Simulation summary

| Compound | System | Functional | Remark | Result |
|---|---|---|---|---|
| the aqueous cleavage of the Si-H bond of Si(SiH3)F2-H (a cluster model of silicon) by HF2⁻ with NH4⁺ | 3 further explicit waters, etchant at 1 mol/L, its parts already together, associative path | DLPNO-CCSD(T)/CBS//B3LYP-D4 plus ωB97M-V/SMD solvation | this method missed its lab check | Gibbs energy barrier at 25 °C (largest rise from the reactants or any minimum reached first) 45.2 kJ/mol; log10 of the Eyring rate per bond in s⁻¹ (25 °C, 1 mol/L of preassociated etchant) 4.9 |
| densified amorphous SiO2 | reaction Si-O + HCl → Si-Cl + H-O of one molecule with one Si-O bond, at one 1.62 Å bond picked as typical, with the attacked Si bonded to 4 O, and the leaving O to 2 Si at an angle of 139° to the bond | r2SCAN+rVV10 | this method missed its lab check on reaction energies; the glass is a bond-switching model; the attacked bond doesn't fully break | reaction energy (from the free gas and the empty glass, negative if favourable) 1.86 eV |
| amorphous Ru48Ta12C40 | melt-quenched | GGA-PBEsol | some light atoms bonded to each other; a learned potential made the glass | shortest distance from Ta to the nearest Ta 2.90 Å; shortest distance from Ta to the nearest C 2.07 Å; shortest distance from Ta to the nearest Ru 2.50 Å; shortest distance from C to the nearest C 1.37 Å; shortest distance from C to the nearest Ru 1.92 Å; shortest distance from Ru to the nearest Ru 2.39 Å |
| rutile-phase TiO2 doped substitutionally with 2 Ga in place of Ti and interstitially with 2 Li per 8 formula units | lowest arrangement found, stress-free, space group C2, the ideal rutile cell's axes a ≤ b, single domain at 0 K and fixed strain | LDA | the same calculation in r2SCAN+rVV10 missed its lab check; functionals give different forms of the rutile cell; undoped rutile TiO2 comes out much too soft | lowest principal static permittivity 41.4 |